{"formula": "triclinic In2AsO4I", "sg": "P-1, No. 2", "xc": "HSE06", "computed least direct gap [eV]": 3.01, "computed band gap with spin-orbit coupling [eV]": 2.93}
{"formula": "monoclinic CaSrBa2Li2Si2N6", "sg": "Cc, No. 9", "xc": "HSE06", "computed least direct gap [eV]": 2.74}
{"formula": "RaSn2O5", "sg": "P-1", "xc": "HSE06", "computed least direct gap [eV]": 4.06, "computed band gap with spin-orbit coupling [eV]": 3.94, "density [g/cm³]": 6.67, "energy above competing phases [meV/atom]": 1}
{"formula": "triclinic AlMn4Cu7SrGe3Se16", "sg": "P1, No. 1", "xc": "HSE06", "computed least direct gap [eV]": 1.38, "density [g/cm³]": 4.95, "energy above competing phases [meV/atom]": 45}